DFT results

| Crystal | Symmetry | System | Method | Remark | me* [m0] | measured |
|---|---|---|---|---|---|---|
| W₂Se₃Te | No. 156 | under biaxial strain of +1% in the (0001) plane, other dimensions fixed | rev-vdW-DF2 | doubtful | 0.48 | - |
| CsCl-type RbCl | - | under biaxial strain of +1% in the (110) plane, other dimensions fixed | PBEsol+SOC | - | 0.36 | unstrained RbCl (phase not stated): electron mass 1.03 m_e (polaron mass, at 5 K or lower, cyclotron resonance) |
| InAlO3 | R3 | - | DFT-PBE | - | 0.28 | - |
| CaCdF₄ | No. 123 | - | MS2 | - | 0.50 | - |
| SiO2 | P6222 | +1% biaxial strain in the (0001) plane | GLLB-SC | - | 0.56 | SiO2 (amorphous): electron mass 0.5 m_e (film, tunnelling effective mass, thermally grown thin oxide, Fowler-Nordheim tunnelling) |
| InGa3SeS3 | P3m1 | - | optB88-vdW | - | 0.14 | - |
| MgCdGa₄O₈ | No. 216 | uniaxially strained by +2% along [110], zero transverse strain | DFT-PBEsol | - | 0.23 | - |
| WMo₃S₈ | No. 187 | under biaxial strain of +2% in the (0001) plane, other dimensions fixed | DFT-PBE | - | 0.61 | - |